Simulation summary

[r2SCAN] Nb-Co-Rh-Zn compound NbCoRhZn [F4̄3m]: intraband plasma frequency = 2.43 eV, root-mean-square Fermi velocity = 2.77 ×10⁵ m/s, bulk resistivity × electron mean free path = 24.8 ×10⁻¹⁶ Ω m²